First-principles data

Task: estimate the r2SCAN+rVV10 result for Al4ZrC4 (space group P-3m1, No. 164).
Answer: width of the hyperbolic range of photon energy 0.00 eV and plasmonic quality −ε1/ε2 at 633 nm 0.00

Q: What does r2SCAN meta-GGA give for Ga3Zn2Sc (space group P4mm, No. 99)?
A: The width of the hyperbolic range of photon energy is 0.00 eV, the chroma C* is 3, the lightness L* is 89, the redness a* is -1, the yellowness b* is 3 and the least plasma energy over polarisations is 3.86 eV.

Q: What does r2SCAN meta-GGA give for LuSi2 (space group P6/mmm)?
A: The width of the hyperbolic range of photon energy is 0.00 eV, the chroma C* is 3, the lightness L* is 87, the redness a* is 0.00, the yellowness b* is 3 and the least plasma energy over polarisations is 5.81 eV.

Task: estimate the r2SCAN+rVV10 result for CuMg2 (space group Pnma, No. 62).
Answer: width of the hyperbolic range of photon energy 0.00 eV, chroma C* 1, lightness L* 92, redness a* 0.00, yellowness b* 1 and least plasma energy over polarisations 6.74 eV

Q: What does r2SCAN+rVV10 give for Sb8Te3 (space group R-3m)?
A: The width of the hyperbolic range of photon energy is 0.00 eV, the chroma C* is 3, the lightness L* is 89, the redness a* is 0.00, the yellowness b* is -3 and the share of sunlight that a flat surface absorbs is 31 %.

Task: estimate the r2SCAN meta-GGA result for K2BaMgPt (space group P4/nmm).
Answer: width of the hyperbolic range of photon energy 0.00 eV, chroma C* 18, lightness L* 73, redness a* 8, yellowness b* 16 and least plasma energy over polarisations 2.17 eV

Q: What does r2SCAN meta-GGA give for PdBaSi3 (space group I4mm, No. 107)?
A: The width of the hyperbolic range of photon energy is 0.00 eV, the chroma C* is 3, the lightness L* is 73, the redness a* is 1, the yellowness b* is -3 and the least plasma energy over polarisations is 3.62 eV.

Task: estimate the r2SCAN meta-GGA result for YCu2 (space group P6/mmm).
Answer: width of the hyperbolic range of photon energy 0.00 eV, chroma C* 27, lightness L* 87, redness a* 2, yellowness b* 27 and least plasma energy over polarisations 4.57 eV

Task: estimate the r2SCAN meta-GGA result for L12 Zn3Mn (space group Pm-3m, No. 221).
Answer: width of the hyperbolic range of photon energy 0.00 eV, chroma C* 1, lightness L* 82, redness a* 1, yellowness b* 1 and least plasma energy over polarisations 4.14 eV

Q: What does r2SCAN+rVV10 give for Pt3CaP (space group P4/nmm, No. 129)?
A: The width of the hyperbolic range of photon energy is 0.00 eV, the chroma C* is 1, the lightness L* is 80, the redness a* is 1, the yellowness b* is 0.00 and the least plasma energy over polarisations is 3.40 eV.

Q: What does r2SCAN+rVV10 give for NiAs-type platinum monobismuthide?
A: The width of the hyperbolic range of photon energy is 0.00 eV, the chroma C* is 8, the lightness L* is 86, the redness a* is 0.00, the yellowness b* is 8 and the least plasma energy over polarisations is 6.56 eV.

Task: estimate the r2SCAN+rVV10 result for beta-Ag2Te (space group P21/c).
Answer: width of the hyperbolic range of photon energy 0.00 eV, chroma C* 2, lightness L* 72, redness a* 0.00, yellowness b* -2 and share of sunlight that a flat surface absorbs 58 %